## α-cristobalite SiO2(101) surface with 4.9 single silanol groups per nm², C atom (in C2H5S; bonded to 3 H and C) of the adsorbed product of the step OH* + EtSH → SEt* + H2O, coverage 0.61 per nm²
HSE06 ΔSCF on r2SCAN+rVV10 geometries results
remark: not checked against measurements; the product may have lower forms
core-level C 1s binding-energy shift (relative to C bonded to 3 H and C in gaseous EtSH): -0.48 eV

## InGaZnO4 (amorphous, low density, 5.53 g/cm³), O atom (bonded to 2 Ga and 1 Zn at 1.83 to 1.99 Å), defect-free, quenched sample 6
HSE06 on r2SCAN geometries results
remark: such values missed their lab check; a learned potential made the glass
quadrupole coupling C_Q of ¹⁷O: 4.88 MHz

## Ag at the Σ11 (332)[1-10] symmetric tilt grain boundary in bcc Mo, one solute atom per 0.93 nm²
RPBE results
remark: the same calculation in r2SCAN missed its lab check
segregation energy from a substitutional site in bulk Mo (negative if bound) (most stable site): -0.86 eV